## aqueous-phase [NbO(O2)(OH)2(H2O)2]−, distorted pentagonal bipyramidal, singlet, ligand bound by 2 O; ligand, in any protonation state: peroxide
ωB97M-V/SMD//B3LYP-D4 with no outer waters results
intrinsic atomic orbital partial charge on niobium: 1.73 e
IAO fragment charge of the O2 ligand: -1.06 e
mean q_IAO per H₂O ligand: 0.12 e
average IAO charge per hydroxide ligand: -0.56 e
IAO atomic charge of the oxido ligand: -0.80 e
net atomic charge of the most positive H from IAO population analysis: 0.430 e

## aqueous-phase [NbOF2(OH)2(H2O)]−, distorted octahedral, singlet
ωB97M-V/SMD//B3LYP-D4 with no outer waters results
intrinsic atomic orbital partial charge on niobium: 1.89 e
mean IAO ligand charge ⟨q(F)⟩: -0.62 e
average IAO charge per hydroxide ligand: -0.49 e
IAO atomic charge of the oxido ligand: -0.75 e
IAO-derived charge of the aquo ligand: 0.10 e
net atomic charge of the most positive H from IAO population analysis: 0.426 e

## aqueous-phase [NbOF3(OH)(H2O)]−, distorted octahedral, singlet
ωB97M-V/SMD//B3LYP-D4 with no outer waters results
intrinsic atomic orbital partial charge on niobium: 1.92 e
mean IAO ligand charge ⟨q(F)⟩: -0.61 e
IAO atomic charge of the oxido ligand: -0.74 e
partial charge on the hydroxide ligand from intrinsic atomic orbital analysis: -0.46 e
IAO-derived charge of the aquo ligand: 0.10 e
net atomic charge of the most positive H from IAO population analysis: 0.428 e

## [NbO(OH)2(H2O)3]+ in water, distorted octahedral, singlet
ωB97M-V/SMD//B3LYP-D4 with no outer waters results
intrinsic atomic orbital partial charge on niobium: 1.85 e
IAO atomic charge of the oxido ligand: -0.64 e
average IAO charge per hydroxide ligand: -0.37 e
mean q_IAO per H₂O ligand: 0.18 e
net atomic charge of the most positive H from IAO population analysis: 0.450 e